Computed values

We ran r2SCAN+rVV10 on Se3 Ta1 (No. 11) and found that its rms displacement along one axis at 298 K (Ta) is 0.075 Å and its rms displacement along one axis at 298 K (Se) is 0.085 Å.
We ran DFT (r2SCAN) on B2 Co1 Ir5 Mg2 (No. 127) and found that its rms displacement along one axis at 298 K (Mg) is 0.083 Å, its rms displacement along one axis at 298 K (Co) is 0.062 Å, its rms displacement along one axis at 298 K (Ir) is 0.060 Å and its rms displacement along one axis at 298 K (B) is 0.072 Å.
When Cl3 Cs1 Mg1 (No. 194) is calculated with r2SCAN+rVV10, the rms displacement along one axis at 298 K (Cs) is 0.166 Å, the rms displacement along one axis at 298 K (Mg) is 0.130 Å and the rms displacement along one axis at 298 K (Cl) is 0.139 Å.
When C14 Cu2Cd is calculated with DFT (r2SCAN), the rms displacement along one axis at 298 K (Cu) is 0.096 Å and the rms displacement along one axis at 298 K (Cd) is 0.099 Å.
When Li1 Lu1 O8 W2 (No. 13) is calculated with DFT (r2SCAN), the rms displacement along one axis at 298 K (Li) is 0.144 Å, the rms displacement along one axis at 298 K (Lu) is 0.084 Å, the rms displacement along one axis at 298 K (W) is 0.072 Å and the rms displacement along one axis at 298 K (O) is 0.094 Å.
When Ge1 Mn1 S3 (No. 14) is calculated with r2SCAN+rVV10, the rms displacement along one axis at 298 K (Mn) is 0.132 Å, the rms displacement along one axis at 298 K (Ge) is 0.117 Å and the rms displacement along one axis at 298 K (S) is 0.135 Å.
We ran DFT (r2SCAN) on K1 P2 S6 Sm1 (No. 4) and found that its rms displacement along one axis at 298 K (K) is 0.170 Å, its rms displacement along one axis at 298 K (Sm) is 0.111 Å, its rms displacement along one axis at 298 K (P) is 0.109 Å and its rms displacement along one axis at 298 K (S) is 0.127 Å.
We ran r2SCAN+U on Co1 Nb2 O6 (No. 60) and found that its rms displacement along one axis at 298 K (Co) is 0.073 Å, its rms displacement along one axis at 298 K (Nb) is 0.062 Å and its rms displacement along one axis at 298 K (O) is 0.078 Å.
When YBiO3 (Pnma) is calculated with DFT (r2SCAN), the rms displacement along one axis at 298 K (Y) is 0.071 Å, the rms displacement along one axis at 298 K (Bi) is 0.080 Å and the rms displacement along one axis at 298 K (O) is 0.095 Å.
When Cu2SnSeS2 (Cmc21) is calculated with DFT (r2SCAN), the rms displacement along one axis at 298 K (Cu) is 0.132 Å, the rms displacement along one axis at 298 K (Sn) is 0.102 Å, the rms displacement along one axis at 298 K (Se) is 0.102 Å and the rms displacement along one axis at 298 K (S) is 0.104 Å.
We ran DFT (r2SCAN) on NaCl-type ScS and found that its rms displacement along one axis at 298 K (Sc) is 0.091 Å and its rms displacement along one axis at 298 K (S) is 0.075 Å.
When NiMnF6 (R-3) is calculated with r2SCAN+U, the rms displacement along one axis at 298 K (Ni) is 0.079 Å, the rms displacement along one axis at 298 K (Mn) is 0.072 Å and the rms displacement along one axis at 298 K (F) is 0.102 Å.